DFT results

Calculations on Al/Co-terminated CoAl(110) with adsorbed CH<sub>3</sub>NH<sub>2</sub> with detailed balance with unit sticking on RPBE//rev-vdW-DF2 (remark: the same calculation in rev-vdW-DF2 missed its lab check on binding energies) yield a log10 of the desorption rate constant in s⁻¹ (200 °C) of 12.6, a log10 of the desorption rate constant in s⁻¹ (300 °C) of 13.3 and a log10 of the desorption rate constant in s⁻¹ (400 °C) of 13.7.
With detailed balance with unit sticking on optB88-vdW//rev-vdW-DF2, we obtain for the RhH(PF<sub>3</sub>)<sub>4</sub> adsorbate on Rh(111) (remark: the same calculation in rev-vdW-DF2 missed its lab check on binding energies; an adsorbed state has a lower form, perhaps behind a barrier) a log10 of the desorption rate constant in s⁻¹ (200 °C) of 6.0, a log10 of the desorption rate constant in s⁻¹ (300 °C) of 8.3 and a log10 of the desorption rate constant in s⁻¹ (400 °C) of 9.9.
With detailed balance with unit sticking on RPBE//rev-vdW-DF2, we obtain for SiH3CH2CHCH2 adsorbed on Ni-terminated δ-Ni2Si(100) (axes b < a < c) (remark: the same calculation in rev-vdW-DF2 missed its lab check on binding energies) a log10 of the desorption rate constant in s⁻¹ (200 °C) of 2.1, a log10 of the desorption rate constant in s⁻¹ (300 °C) of 5.1 and a log10 of the desorption rate constant in s⁻¹ (400 °C) of 7.1.
Calculations on atomic I adsorbed on Mo/Si-terminated tetragonal MoSi2(110) with detailed balance with unit sticking on RPBE//rev-vdW-DF2 (remark: the same calculation in rev-vdW-DF2 missed its lab check on binding energies) yield a log10 of the desorption rate constant in s⁻¹ (200 °C) of -10.6, a log10 of the desorption rate constant in s⁻¹ (300 °C) of -6.3 and a log10 of the desorption rate constant in s⁻¹ (400 °C) of -3.3.
With detailed balance with unit sticking on RPBE//rev-vdW-DF2, we obtain for C<sub>2</sub>H<sub>2</sub> on the silicon-terminated IrSi(011) surface, Miller index referred to axes b < a < c (remark: the same calculation in rev-vdW-DF2 missed its lab check on binding energies) a log10 of the desorption rate constant in s⁻¹ (200 °C) of 1.4, a log10 of the desorption rate constant in s⁻¹ (300 °C) of 4.2 and a log10 of the desorption rate constant in s⁻¹ (400 °C) of 6.2.
Calculations on the MoO<sub>2</sub> adsorbate on Mo(111) with detailed balance with unit sticking on optB88-vdW//rev-vdW-DF2 (remark: the same calculation in rev-vdW-DF2 missed its lab check on binding energies) yield a log10 of the desorption rate constant in s⁻¹ (200 °C) of -57.9, a log10 of the desorption rate constant in s⁻¹ (300 °C) of -44.6 and a log10 of the desorption rate constant in s⁻¹ (400 °C) of -35.3.
Calculations on SiCl<sub>4</sub> on the Si-terminated (111) surface of CoSi<sub>2</sub> with detailed balance with unit sticking on rev-vdW-DF2 (remark: this method missed its lab check on binding energies) yield a log10 of the desorption rate constant in s⁻¹ (200 °C) of 12.0, a log10 of the desorption rate constant in s⁻¹ (300 °C) of 12.6 and a log10 of the desorption rate constant in s⁻¹ (400 °C) of 12.9.
With detailed balance with unit sticking on r²SCAN+rVV10//rev-vdW-DF2, we obtain for HN(CH<sub>3</sub>)<sub>2</sub> on the Si-terminated (111) surface of NiSi<sub>2</sub> (remark: the same calculation in rev-vdW-DF2 missed its lab check on binding energies) a log10 of the desorption rate constant in s⁻¹ (200 °C) of 3.8, a log10 of the desorption rate constant in s⁻¹ (300 °C) of 6.1 and a log10 of the desorption rate constant in s⁻¹ (400 °C) of 7.6.
Calculations on HCN adsorbed on Si/Ti-terminated C54-TiSi2(131) (axes a < b < c) with detailed balance with unit sticking on optB88-vdW//rev-vdW-DF2 (remark: the same calculation in rev-vdW-DF2 missed its lab check on binding energies; the surface itself rearranges) yield a log10 of the desorption rate constant in s⁻¹ (200 °C) of -4.9, a log10 of the desorption rate constant in s⁻¹ (300 °C) of -1.0 and a log10 of the desorption rate constant in s⁻¹ (400 °C) of 1.6.
With detailed balance with unit sticking on optB88-vdW//rev-vdW-DF2, we obtain for C<sub>2</sub>H<sub>4</sub> adspecies on the Si termination of tetragonal WSi<sub>2</sub>(112) (remark: the same calculation in rev-vdW-DF2 missed its lab check on binding energies) a log10 of the desorption rate constant in s⁻¹ (200 °C) of 3.3, a log10 of the desorption rate constant in s⁻¹ (300 °C) of 5.7 and a log10 of the desorption rate constant in s⁻¹ (400 °C) of 7.4.
Calculations on CH3 adsorbed on Al/Rh-terminated RhAl(110) with detailed balance with unit sticking on RPBE//rev-vdW-DF2 (remark: the same calculation in rev-vdW-DF2 missed its lab check on binding energies) yield a log10 of the desorption rate constant in s⁻¹ (200 °C) of 2.9, a log10 of the desorption rate constant in s⁻¹ (300 °C) of 5.2 and a log10 of the desorption rate constant in s⁻¹ (400 °C) of 6.8.
With detailed balance with unit sticking on optB88-vdW//rev-vdW-DF2, we obtain for AlH<sub>2</sub>(N(CH<sub>3</sub>)<sub>2</sub>) adsorbed on Al/Ni-terminated NiAl(110) (remark: the same calculation in rev-vdW-DF2 missed its lab check on binding energies) a log10 of the desorption rate constant in s⁻¹ (200 °C) of -6.2, a log10 of the desorption rate constant in s⁻¹ (300 °C) of -2.0 and a log10 of the desorption rate constant in s⁻¹ (400 °C) of 0.9.
With detailed balance with unit sticking on rev-vdW-DF2, we obtain for the WOI<sub>2</sub> adsorbate on W(110) (remark: this method missed its lab check on binding energies; some starts fell apart, so it may be short-lived) a log10 of the desorption rate constant in s⁻¹ (200 °C) of -45.9, a log10 of the desorption rate constant in s⁻¹ (300 °C) of -34.6 and a log10 of the desorption rate constant in s⁻¹ (400 °C) of -26.7.
With detailed balance with unit sticking on r²SCAN+rVV10//rev-vdW-DF2, we obtain for CH3F adsorbed on N-terminated ε-TaN(10-11) (remark: the same calculation in rev-vdW-DF2 missed its lab check on binding energies) a log10 of the desorption rate constant in s⁻¹ (200 °C) of 5.5, a log10 of the desorption rate constant in s⁻¹ (300 °C) of 7.1 and a log10 of the desorption rate constant in s⁻¹ (400 °C) of 8.3.
With detailed balance with unit sticking on r²SCAN+rVV10//rev-vdW-DF2, we obtain for the BHCl<sub>2</sub> adsorbate on Ir(111) (remark: the same calculation in rev-vdW-DF2 missed its lab check on binding energies; some starts fell apart, so it may be short-lived) a log10 of the desorption rate constant in s⁻¹ (200 °C) of 0.7, a log10 of the desorption rate constant in s⁻¹ (300 °C) of 3.5 and a log10 of the desorption rate constant in s⁻¹ (400 °C) of 5.5.
With detailed balance with unit sticking on r²SCAN+rVV10//rev-vdW-DF2, we obtain for Co/Si-terminated CoSi(100) with adsorbed CH<sub>2</sub>NH (remark: the same calculation in rev-vdW-DF2 missed its lab check on binding energies; the slab's lower magnetic state isn't used) a log10 of the desorption rate constant in s⁻¹ (200 °C) of -5.1, a log10 of the desorption rate constant in s⁻¹ (300 °C) of -1.1 and a log10 of the desorption rate constant in s⁻¹ (400 °C) of 1.6.
With detailed balance with unit sticking on optB88-vdW//rev-vdW-DF2, we obtain for SiBr<sub>4</sub> on the Si-terminated (110) surface of Mo<sub>5</sub>Si<sub>3</sub> (remark: the same calculation in rev-vdW-DF2 missed its lab check on binding energies) a log10 of the desorption rate constant in s⁻¹ (200 °C) of 10.5, a log10 of the desorption rate constant in s⁻¹ (300 °C) of 11.5 and a log10 of the desorption rate constant in s⁻¹ (400 °C) of 12.1.
With detailed balance with unit sticking on RPBE//rev-vdW-DF2, we obtain for MoOBr on the Si-terminated (110) surface of Mo<sub>3</sub>Si (remark: the same calculation in rev-vdW-DF2 missed its lab check on binding energies) a log10 of the desorption rate constant in s⁻¹ (200 °C) of -22.8, a log10 of the desorption rate constant in s⁻¹ (300 °C) of -15.6 and a log10 of the desorption rate constant in s⁻¹ (400 °C) of -10.6.
With detailed balance with unit sticking on RPBE//rev-vdW-DF2, we obtain for C<sub>2</sub>H<sub>4</sub> on the Si-terminated (10-12) surface of NbSi<sub>2</sub> (remark: the same calculation in rev-vdW-DF2 missed its lab check on binding energies) a log10 of the desorption rate constant in s⁻¹ (200 °C) of 12.6, a log10 of the desorption rate constant in s⁻¹ (300 °C) of 13.4 and a log10 of the desorption rate constant in s⁻¹ (400 °C) of 13.9.
Calculations on adsorbed Al(N(CH<sub>3</sub>)<sub>2</sub>)F<sub>2</sub> on the Al-terminated (110) facet of Al<sub>3</sub>Ta with detailed balance with unit sticking on RPBE//rev-vdW-DF2 (remark: the same calculation in rev-vdW-DF2 missed its lab check on binding energies) yield a log10 of the desorption rate constant in s⁻¹ (200 °C) of 0.5, a log10 of the desorption rate constant in s⁻¹ (300 °C) of 3.5 and a log10 of the desorption rate constant in s⁻¹ (400 °C) of 5.7.
Calculations on SiH<sub>3</sub>OCH(CH<sub>2</sub>N(CH<sub>3</sub>)<sub>2</sub>)(CH<sub>3</sub>) on Cu(111) with detailed balance with unit sticking on optB88-vdW//rev-vdW-DF2 (remark: the same calculation in rev-vdW-DF2 missed its lab check on binding energies; some starts fell apart, so it may be short-lived) yield a log10 of the desorption rate constant in s⁻¹ (200 °C) of 8.7, a log10 of the desorption rate constant in s⁻¹ (300 °C) of 10.0 and a log10 of the desorption rate constant in s⁻¹ (400 °C) of 10.9.
Calculations on NH<sub>3</sub> on the Al-terminated (110) surface of Al<sub>3</sub>Ti with detailed balance with unit sticking on optB88-vdW//rev-vdW-DF2 (remark: the same calculation in rev-vdW-DF2 missed its lab check on binding energies) yield a log10 of the desorption rate constant in s⁻¹ (200 °C) of 7.0, a log10 of the desorption rate constant in s⁻¹ (300 °C) of 8.3 and a log10 of the desorption rate constant in s⁻¹ (400 °C) of 9.2.
Calculations on Ni/Si-terminated NiSi(111) with adsorbed CH<sub>3</sub>N(CH<sub>3</sub>)CH<sub>2</sub>CHNCH<sub>3</sub> with detailed balance with unit sticking on r²SCAN+rVV10//rev-vdW-DF2 (remark: the same calculation in rev-vdW-DF2 missed its lab check on binding energies) yield a log10 of the desorption rate constant in s⁻¹ (200 °C) of -12.0, a log10 of the desorption rate constant in s⁻¹ (300 °C) of -6.4 and a log10 of the desorption rate constant in s⁻¹ (400 °C) of -2.5.
With detailed balance with unit sticking on rev-vdW-DF2, we obtain for Al(N(CH3)2)3 adsorbed on Al-terminated θ-CuAl2(001) (remark: this method missed its lab check on binding energies) a log10 of the desorption rate constant in s⁻¹ (200 °C) of -8.6, a log10 of the desorption rate constant in s⁻¹ (300 °C) of -3.8 and a log10 of the desorption rate constant in s⁻¹ (400 °C) of -0.4.